When C$_{16}$H$_{30}$N$_{2}$NiO$_{10}$ (P$\bar{1}$) is calculated with r2SCAN+rVV10, the effective mass of holes at an angle of 21° to [11$\bar{1}$] is 5.9 m_e, the effective mass of holes at an angle of 17° to [011] is 7.1 m_e and the effective mass of holes at an angle of 14° to [101] is 10 m_e.

We ran r2SCAN+rVV10 on C$_{5}$H$_{7}$Br$_{2}$ClN$_{2}$O (P2$_{1}$/c) and found that its a-axis hole effective mass is 1.4 m_e, its effective hole mass along the ab-plane normal is 2.2 m_e and its m$_{h}$* along b is 47 m_e.

When Na$_{3}$Sc$_{2}$MoO$_{6}$ (C2/m) is calculated with r2SCAN+U, the a-axis hole effective mass is 3.5 m_e and the m$_{h}$* along b is 3.5 m_e.

We ran r2SCAN+U on MgMnF$_{5}$ (P2$_{1}$/c) and found that its hole effective mass at 3° from the c axis is 14 m_e and its m$_{h}$* along b is 16 m_e.

We ran r2SCAN+rVV10 on Rb$_{2}$TlNbCl$_{6}$ (I4/m) and found that its m$_{h}$* (ab plane) is 27 m_e and its hole effective mass along [001] is 12 m_e.

When Rb₂PbHfTe₄ (#10) is calculated with r2SCAN+rVV10, the hole mass 3° off the a-axis is 0.26 m_e, the m$_{h}$* along b is 0.46 m_e and the hole mass 3° off the ab-plane normal is 3.5 m_e.

We ran r2SCAN+rVV10 on K$_{2}$LiNpSe$_{4}$ (P2/m) and found that its m$_{h}$* along b is 1.3 m_e.

When ordered NaTa$_{0.5}$Nb$_{0.5}$Se$_{2}$ (P$\bar{6}$m2) is calculated with r2SCAN, the m$_{h}$* (ab plane) is 0.86 m_e and the hole effective mass along [001] is 0.61 m_e.

We ran r2SCAN+rVV10 on TeSe$_{2}$ (C2/m) and found that its m$_{h}$* along b is 0.24 m_e, its hole mass 11° off the ab-plane normal is 0.36 m_e and its hole mass 11° off the a-axis is 0.61 m_e.

We ran r2SCAN+rVV10 on Na$_{2}$MnGeSe$_{4}$ (I$\bar{4}$) and found that its m$_{h}$* (ab plane) is 4.8 m_e and its hole effective mass along [001] is 2.8 m_e.

We ran r2SCAN on Ca2V2O7 (C2/m) and found that its hole mass 33° off the a-axis is 3.0 m_e, its m$_{h}$* along b is 6.5 m_e and its hole mass 33° off the ab-plane normal is 6.9 m_e.

We ran r2SCAN+rVV10 on MgInSb (Pnma) and found that its m$_{h}$* along b is 0.11 m_e, its a-axis hole effective mass is 0.92 m_e and its hole effective mass along [001] is 0.96 m_e.

When SrAgSbSe3 (P21/m) is calculated with r2SCAN+rVV10, the m$_{h}$* along b is 0.44 m_e and the a-axis hole effective mass is 3.2 m_e.

When SrLaCuOsO6 (P1) is calculated with r2SCAN, the hole effective mass at 12° from the b axis is 1.8 m_e, the hole mass 15° off the a-axis is 3.3 m_e and the hole mass 10° off the ab-plane normal is 9.5 m_e.

When NaTl$_{4}$Cl$_{5}$ (C2/m) is calculated with r2SCAN+rVV10, the m$_{h}$* along b is 0.88 m_e, the hole effective mass at 20° from the c axis is 1.2 m_e and the hole effective mass at 20° from the normal to the bc plane is 2.8 m_e.

When YSiTe$_{3}$ (P$\bar{3}$1m) is calculated with r2SCAN+rVV10, the m$_{h}$* (ab plane) is 0.91 m_e and the hole effective mass along [001] is 0.60 m_e.